Calculated properties

formula  space group  case  theory  remark  result
In4Cu2Ni  R-3m, rhombohedral  +1% biaxial strain in the (0001) plane  r²SCAN  -  lattice constant a 4.267 Å; lattice constant c 25.80 Å; density 7.897 g/cm³; mean distance to the nearest neighbour 2.558 Å; shortest distance from Cu to its first shell of neighbours 2.401 Å; longest distance from Cu to its first shell of neighbours 2.814 Å
ordered K0.5Na0.5TlI2  P2/m, monoclinic  +3% uniaxial strain along [100]  GGA-PBEsol  without LO-TO splitting  top optical phonon 125 cm-1